* theta-aluminium oxide, nitrogen-vacancy pair (N_{O}–V_{Al}), charge +3, spin 1/2, on the Al site with 4 O at a mean 1.77 Å and the O site with 3 Al at a mean 1.83 Å, about Cs symmetry, nucleus: O with 1 N at 1.32 Å and 1 Al at 1.89 Å, 1.32 Å from the atom with the most spin, mean of 2 alike: HSE isotropic ¹⁷O hyperfine constant A_iso -24.9 MHz, ¹⁷O anisotropic hfi parameter (A∥ − a)/2 -32.0 MHz, eQV_zz/h at the ¹⁷O nucleus -14.8 MHz, η_EFG 0.32, atomic spin population (Voronoi partitioning) 0.161 electrons, atomic s spin population ρs (PAW sphere) 0.004 electrons
* monoclinic hafnium dioxide, carbon-indium pair (C_{O}–In_{Hf}), charge 0, spin 1/2, on the O site with 3 Hf at a mean 2.08 Å, about C1 symmetry, nucleus: O with 1 C at 1.45 Å and 2 Hf at 2.13 to 2.15 Å, 1.45 Å from the atom with the most spin: DD-PBE0 on HSE06 geometries isotropic ¹⁷O hyperfine constant A_iso -7.04 MHz, ¹⁷O anisotropic hfi parameter (A∥ − a)/2 -11.8 MHz, eQV_zz/h at the ¹⁷O nucleus -8.07 MHz, atomic spin population (Voronoi partitioning) 0.069 electrons
* HfZrO4 (Pc), Ga on Hf's site next to Ti on Hf's site, polar orthorhombic phase, Hf and Zr in alternate (001) planes, charge 0, spin 1/2, about C1 symmetry, nucleus: O with 2 Hf at 2.06 to 2.13 Å and 1 Zr at 2.17 Å, 4.77 Å from the atom with the most spin: HSE (remark: a lower, rearranged state exists) isotropic ¹⁷O hyperfine constant A_iso -5.54 MHz, ¹⁷O anisotropic hfi parameter (A∥ − a)/2 -5.00 MHz, eQV_zz/h at the ¹⁷O nucleus 1.16 MHz, η_EFG 0.56, atomic spin population (Voronoi partitioning) 0.028 electrons, atomic s spin population ρs (PAW sphere) 0.001 electrons
* baddeleyite (zirconium oxide), cobalt substitutional on zirconium (Co_{Zr}), charge 0, spin 5/2, about C1 symmetry, nucleus: O with 1 Co at 1.84 Å and 2 Zr at 2.11 to 2.18 Å, 1.84 Å from the atom with the most spin: r2SCAN on HSE06 geometries (remark: in a test radical the isotropic part was over 25% off the all-electron value) isotropic ¹⁷O hyperfine constant A_iso -20.5 MHz, ¹⁷O anisotropic hfi parameter (A∥ − a)/2 3.62 MHz